Computed values

- Si(100)-(2×1), with one Cl on each dimer atom, etch step (*Si)2(*SiCl)SiCl + CF3(g) → (*Si)(*SiCl)SiCl(CF3) + *Si• (CF3• breaking the Si-Si back bond), 1.18 nm² cell: r²SCAN+rVV10 transition-state shift in the cell's outward dipole moment, referenced to the surface before the step 0.02 e Å, transition-state Hirshfeld charge of the reacting carbon atom 0.23 e, change Δp in the outward component of the cell's electric dipole moment from the starting surface to the final state with products adsorbed -0.08 e Å